Simulation summary

crystal, system, method, remark, result
amorphous Ga-Zn-O with Ga:Zn = 1:5, "Zn atom (bonded to 4 O; 3.52 Å from the defect) at interstitial H (charge +1; as a hydroxyl; nearest metals Ga at 2.3 Å, Zn at 2.6 Å, Ga at 2.7 Å, Zn at 2.9 Å and Zn at 3.1 Å)", HSE06 on r2SCAN geometries, such values missed their lab check; a learned potential made the glass, ⁶⁷Zn quadrupole coupling constant (C_Q) 27.5 MHz
"InGaZnO4 (amorphous, low density, 5.53 g/cm³)", "O atom (bonded to 2 In, 1 Ga and 1 Zn; 2.66 Å from the defect) at an O vacancy (charge 0; the missing O was bonded to 1 In, 1 Ga and 2 Zn; nearest metals In at 1.9 Å, Zn at 2.0 Å, Zn at 2.2 Å, Ga at 2.3 Å and Zn at 3.6 Å)", r²SCAN, not checked against measurements; a learned potential made the glass; with the core hole its sign may differ, "ΔEB(O 1s, initial state) with respect to the pristine-film O average 0.51 eV; initial-state O 1s core-level binding energy shift relative to the same atom in the defect-free structure 0.35 eV"
polar Pca2₁ phase of ZrO2 with 12.5 cat.% Y and 12.5 cat.% Nb, "stress-free, one quasi-random Zr24Y4Nb4O64 cell", PBEsol, not checked against measurements, computed band gap Eg (counting any defect levels) 3.08 eV
SiH3SiH2SiH2* dissociation to SiH2SiH2* + SiH3* on Mo3Si(110)-Si, -, harmonic transition-state theory on RPBE//rev-vdW-DF2, an adsorbate has partly split, log10 k_fwd (s⁻¹) at 200 °C 9.6; log10 k_fwd (s⁻¹) at 300 °C 10.2; log10 k_fwd (s⁻¹) at 400 °C 10.5